r2SCAN+rVV10 predicts that O adsorbed at 18.8 per nm² on Ge(100)-(2×1) with one H terminating each dimer atom (1.28 nm² surface cell) (remark: a rebuilt layer, which a real surface needn't reach; this method missed its lab check on level shifts) has a highest occupied level of the slab's upper half (relative to vacuum) of -6.45 eV and a lowest unoccupied level of the slab's upper half (relative to vacuum) of -5.11 eV. r2SCAN+rVV10 gives the initially clean (11̄02) facet of α-phase Al₂O₃ with HF adsorbed to a surface density of 4.1 × 10¹⁴ molecules/cm² (1.22 nm² surface cell) a highest occupied level of the slab's upper half (relative to vacuum) of -8.13 eV and a lowest unoccupied level of the slab's upper half (relative to vacuum) of -2.47 eV. r2SCAN+rVV10 gives Cl-covered GaAs(110) at a coverage of 13.3 Cl atoms/nm², starting from the clean surface (1.35 nm² surface cell) (remark: a rebuilt layer, which a real surface needn't reach; this method missed its lab check on level shifts) a highest occupied level of the slab's upper half (relative to vacuum) of -7.00 eV and a lowest unoccupied level of the slab's upper half (relative to vacuum) of -5.40 eV. r2SCAN+rVV10 gives initially bare rutile TiO2(110), after replacing 3.5 O per nm² by S (1.15 nm² surface cell) (remark: sensitive to the slab's thickness) a highest occupied level of the slab's upper half (relative to vacuum) of -6.92 eV and a lowest unoccupied level of the slab's upper half (relative to vacuum) of -5.53 eV. r2SCAN+rVV10 gives NH₂-on-Ga, H-on-N terminated GaN(101̄0) at one adsorbate per top atom (0.99 nm² surface cell) a highest occupied level of the slab's upper half (relative to vacuum) of -5.35 eV and a lowest unoccupied level of the slab's upper half (relative to vacuum) of -2.49 eV. r2SCAN+rVV10 gives a reconstructed α-cristobalite SiO₂(101) with NH₂, after adsorbing 3.7 HCl per nm² (1.63 nm² surface cell) (remark: the surface is metastable, as it has a lower form) a highest occupied level of the slab's upper half (relative to vacuum) of -6.69 eV and a lowest unoccupied level of the slab's upper half (relative to vacuum) of -1.75 eV. HSE06//r2SCAN+rVV10 predicts that Si(111), with one OH on each top Si atom (1.15 nm² surface cell) has a highest occupied level of the slab's upper half (relative to vacuum) of -4.70 eV and a lowest unoccupied level of the slab's upper half (relative to vacuum) of -3.17 eV. HSE06//r2SCAN+rVV10 gives hexagonal La₂O₃(0001), originally bare, with an adsorbed HCl density of 7.5 nm⁻² (1.20 nm² surface cell) (remark: a rebuilt layer, which a real surface needn't reach) a highest occupied level of the slab's upper half (relative to vacuum) of -7.47 eV and a lowest unoccupied level of the slab's upper half (relative to vacuum) of -1.74 eV. HSE06//r2SCAN+rVV10 predicts that the (0001) surface of AlN, three quarters of its topmost aluminum atoms capped by NH₂ and the remainder by NH₃, following adsorption of 6.0 HCl per square nanometer (1.00 nm² surface cell) (remark: the polar slab has an unscreened field) has a highest occupied level of the slab's upper half (relative to vacuum) of -6.68 eV. HSE06//r2SCAN+rVV10 predicts that m-WO₃(001), clean surface (1.08 nm² surface cell) has a highest occupied level of the slab's upper half (relative to vacuum) of -9.00 eV and a lowest unoccupied level of the slab's upper half (relative to vacuum) of -6.71 eV. r2SCAN+rVV10 gives initially bare diamond(100), with symmetric dimers (2×1), after adsorbing 15.8 HF per nm² (1.01 nm² surface cell) (remark: r2SCAN+rVV10's magnetism here may be an artefact; this method missed its lab check on level shifts) a highest occupied level of the slab's upper half (relative to vacuum) of -7.09 eV and a lowest unoccupied level of the slab's upper half (relative to vacuum) of -1.95 eV. HSE06//r2SCAN+rVV10 predicts that bare TiO₂-terminated tetragonal SrTiO₃(001) after adsorption of 5.0 HBr per nm² (1.21 nm² surface cell) (remark: a rebuilt layer, which a real surface needn't reach) has a highest occupied level of the slab's upper half (relative to vacuum) of -8.04 eV and a lowest unoccupied level of the slab's upper half (relative to vacuum) of -4.89 eV.